DFT results

According to B3LYP-D4/C-PCM, transition state 2 for aqueous-phase rupture of the Zr–O bond by HF plus H₃O⁺ in a Zr(OH)₂F-OZr(OH)₃ cluster representing ZrO₂ (3 further explicit waters, etchant at 1 mol/L, its parts already together, a path on which the metal first binds the new group; at this point: 2 H transfers) has a Zr–O_LG distance (LG: leaving group) of 1.959 Å and an imaginary frequency (absolute value) of 398 cm⁻¹.
At the rev-vdW-DF2 level, adsorbed AlH₂(CH₃) on Al/Co-terminated CoAl(110) shows an adsorption-induced change in zero-point energy of 0.02 eV, a total net Bader charge summed over the adsorbate atoms of 0.45 e, a ΔWF on adsorption, 0.91 nm² per adsorbate of -0.40 eV and a highest harmonic wavenumber of the adsorbate of 3024 cm⁻¹.
According to RPBE-D3//r²SCAN+rVV10, Si₂Cl₆ on fluorinated monoclinic ZrO₂(-111) with 18.0 F/nm² (coverage 0.75 per nm², intact) (remark: not checked against measurements; the surface is metastable, as it has a lower form) has a binding energy to the surface (negative if bound) of -0.45 eV.
According to r2SCAN meta-GGA, aluminum interstitial in amorphous Zr₂Al₂O₇ (charge +3, mean over cells' lowest sites) (remark: a learned potential made the glass) has a Bader charge on the Al atom of 2.58 e and a total magnetic moment of 0 μB.
According to PBE0-D3(BJ), gaseous BF3(NHMe2) has a coordination bond length B-F, central atom to ligand of 1.373 Å, a coordination bond length B-N, central atom to ligand of 1.656 Å, a q(B) of the central atom, IAO of 0.87 e and a net atomic charge of the central boron atom by Bader partitioning of 2.44 e.
At the r²SCAN on HSE06 geometries level, a P–O defect pair (P_Si–Oᵢ) in 4H-SiC (4H polytype, charge 0, spin 1/2, on the hexagonal site of Si, about Cs symmetry, nucleus: P with 1 O at 1.59 Å and 3 C at 1.81 to 1.83 Å, part of the defect and with the most spin) (remark: this charge is never the stable one) shows a net spin within the atom's Voronoi cell of 0.303 electrons.
According to HISS, one N atom replacing one O atom in amorphous Ga-Zn oxide (Ga:Zn atomic ratio 1:1) (at an O site originally bonded to Ga at 1.84 Å, Ga at 1.86 Å, Zn at 1.94 Å, Fermi level at the conduction band minimum, against ½N2 and ½O2) (remark: a learned potential made the glass; not checked against measurements, and a related check on crystals missed; a single hole may be bound too weakly; one site in one model) has a formation energy of the defect in the 0 charge state of 4.59 eV.
According to optB88-vdW//rev-vdW-DF2, the reaction AlH(Me-amd)* → AlH* + Me-amd* on Al-terminated θ-CuAl2(001) (Me-amd: N,N'-dimethylacetamidinate) (remark: the same calculation in rev-vdW-DF2 missed its lab check) has an activation energy (E_a) relative to the adsorbed reactant state of 0.60 eV.
At the rev-vdW-DF2 level, atomic F adsorbed on Si-terminated tetragonal MoSi2(112) precovered with 7.3 Si per nm² (1.24 nm² cell) (remark: this method missed its lab check on clean surfaces; the surface itself rearranges; the layer rearranges into a lower form than its reference; the search may have missed a lower arrangement of the layer) shows a ΔE_ads (negative for stable adsorption) of -5.40 eV and a change in adsorption energy relative to the clean surface (positive = weaker binding) of 0.21 eV.
At the r²SCAN+rVV10 level, a free-standing wurtzite (P6_3mc) AlN(0001) slab with 10 cation layers (2×2 cell, with 3 × (OH⁻ added on the positive face and H⁺ added on the negative face) per 33 Å² cell) (remark: not checked against measurements) shows a specific surface energy (mean of both faces, relative to the crystal and free H2O at 0 K) of -0.02 J/m^2, an E − E(bulk P63mc wurtzite + free H₂O) at 0 K of -1.9 meV per cation and a H₂O adsorption energy per pair of charges placed on the faces, relative to the clean slab (negative if exothermic) of -5.779 eV.
At the PBEsol + Landauer transport level, the C-decorated Σ5 (310)[001] symmetric tilt grain boundary in bcc Mo (interstitial, 6.37 solute atoms per nm²) (remark: the same calculation in r2SCAN missed its lab check on pure metals' clean boundaries; the solute changed the boundary's structure) shows a segregation-induced change in GB specific resistance of 0.949 fΩ m², an area-specific resistance of 1.59 fΩ m², an electron reflection coefficient R (mean) of 66.7 % and an area-normalised Landauer conductance, G/A of 0.4208 ×10¹⁵ S/m².
According to ωB97M-V/C-PCM//B3LYP-D4, the aqueous cleavage of the Si-N bond of Si(OH)3-N(SiH3)2 (a cluster model of silicon nitride) by HF with H3O⁺ (3 further explicit waters, etchant at 1 mol/L, its parts already together, associative path) (remark: this method missed its lab check; the change with temperature is unreliable; ωB97M-V's Si-N barriers are far below those from measured etch rates) has a log10(k_Eyring/s⁻¹) per bond at 80 °C with 1 mol/L pre-associated etchant of 4.5.
At the r²SCAN on HSE06 geometries level, a vacancy of As in zinc-blende GaAs in F-43m (charge +2, spin 1/2, about C3v symmetry, nucleus: As with 4 Ga at 2.45 to 2.46 Å, 6.03 Å from the atom with the most spin, mean of 6 alike) (remark: this charge is never the stable one; the isotropic part lacks core polarization; in a test radical the isotropic part was over 25% off the all-electron value) shows an A_iso(⁷⁵As) of 16.4 MHz and a ⁷⁵As dipolar hyperfine coupling A_dip (A∥ = A_iso + 2A_dip) of 1.37 MHz.
At the transition-state theory on r²SCAN+rVV10 level, the reaction O-H* + Hf(NMe2)4 → O-Hf(NMe2)3* + HNMe2 (Hf(NMe2)4 = tetrakis(dimethylamido)hafnium) on hydroxylated wurtzite ZnO(0001), with 5.6 bridging OH per nm² (1.08 nm² cell, gas at 10 Pa) (remark: this method missed its lab check on sticking probabilities; crowded by its periodic images; the polar slab has an unscreened field) shows a log10(k_rev/s⁻¹) at 250 °C of 6.4 and a log10 of the reaction probability at 250 °C of 0.0.
At the r2SCAN meta-GGA level, a Zn atom (bonded to 4 O; 3.79 Å from the defect) at an O vacancy (charge 0; the missing O was bonded to 1 Ga and 2 Zn; nearest metals Ga at 1.5 Å, Zn at 1.6 Å, Zn at 2.0 Å, Ga at 3.1 Å and Zn at 3.6 Å) in amorphous gallium-zinc oxide (1:2 Ga:Zn) (remark: such values missed their lab check; a learned potential made the glass) shows a ⁶⁷Zn quadrupole coupling C_Q (eQV_zz/h) of 3.3 MHz and an electric-field-gradient (EFG) asymmetry η of 0.70.
According to ωB97X-D3(BJ), gaseous Ir(C5Me5)⁺ (doublet, cation of: (pentamethylcyclopentadienyl)iridium) has an Ir partial atomic charge (Hirshfeld) of 0.38 e, a Hirshfeld charge on the pentamethylcyclopentadienyl ligand of 0.62 e, a spin population (Hirshfeld) of the iridium atom of 0.73 and a Hirshfeld spin population on the pentamethylcyclopentadienyl ligand of 0.27.
According to DFT-LDA, monoclinic (P21/c) ZrO2 with Ga on 6.25% of the cation sites and compensating vacancies on 1.56% of the O sites (stress-free, one quasi-random Zr30Ga2O63 cell) (remark: not checked against measurements) has a min(a_pc, b_pc, c_pc) of 5.087 Å, a pseudocubic lattice parameter b_pc, with a_pc ≤ b_pc ≤ c_pc of 5.147 Å and a pseudocubic long-axis length of 5.249 Å.
At the transition-state theory on r²SCAN+rVV10 level, the reaction O-H* + HfCl4 → O-HfCl3* + HCl at a full inhibitor layer of trimethoxy(propyl)silane (bound by Si(nPr)(OMe)3 + H* → SiC5H13O2* + CH4O; 2.0 per nm²) on a-TiO₂ (4.1 OH/nm²) (1.46 nm² cell, gas at 10 Pa) (remark: not checked against measurements; from a constrained structure, not a true saddle; one patch of a glass that a learned potential made; the rate leaves out the wait in a deeper state, so may be far too fast; the top may be a constrained point on the way into the layer; with estimated vibrations) shows a log10 of the net rate per site in s⁻¹ at 150 °C, for this reaction in the absence of competing ones of 1.5, a log10 of the net rate per site in s⁻¹ at 250 °C, for this reaction in the absence of competing ones of 3.0 and a log10 of the net rate per site in s⁻¹ at 350 °C, for this reaction in the absence of competing ones of 2.5.
At the ωB97M-V/SMD//B3LYP-D4 level, the aqueous cleavage of the Si-Si bond of SiH(OH)-SiH2 in the ring SiH(OH)(SiH2)3 (a cluster model of amorphous silicon) by F⁻ (3 further explicit waters, etchant at 1 mol/L, associative path) (remark: this method missed its lab check) shows a ΔE_elec of the product complex vs. separated reactants of -168.5 kJ mol⁻¹.
According to HSE06 hybrid DFT, free-standing 2H-WSe₂ monolayer with Zn at the W site (remark: not checked against measurements) has a formation energy of the neutral defect relative to bulk hcp Zn and bulk bcc W of 4.39 eV.
At the r²SCAN+rVV10 level, the Wulff shape of monoclinic (P21/c) HfO2 (with water at a chemical potential of -1.0 eV from a free molecule's energy at 0 K, built from the faces (-101), (-111), (001), (010), (011), (100), (101), (110), (111)) (remark: not checked against measurements) shows an area share of the (-111) faces of 20 %, an area share of the (111) faces of 12 %, an area share of the (001) faces of 8 %, an area share of the (100) faces of 8 %, an area share of the (010) faces of 9 % and an area share of the (-101) faces of 6 %.
According to PBE0-D3(BJ)//ωB97X-D3(BJ), gaseous Hf(EtCp)(NMe2)2⁻ (singlet, anion of: bis(dimethylamido)(ethylcyclopentadienyl)hafnium) (remark: more diffuse functions might bind the anion more) has a S–T gap E_triplet − E_singlet (without ZPVE) of 0.30 eV.
At the G0W0@r²SCAN + r²SCAN relaxation energies level, interstitial P in HfSiO4 in I41/amd (remark: a lower state may be missing; a charge may not be stable; an unsure finite-size correction; the carriers may be the host's own; the host's gap may be too narrow; not converged with the cell's size; not checked against measurements) shows a (3−/5−) transition level above the valence band of 7.69 eV.
According to r²SCAN-D4//ωB97X-D3(BJ), the gas-phase dissociation GeMe2Cl → GeMe2 + Cl (remark: not checked against measurements; a structure keeps a stray imaginary mode) has a D_0 of 3.36 eV.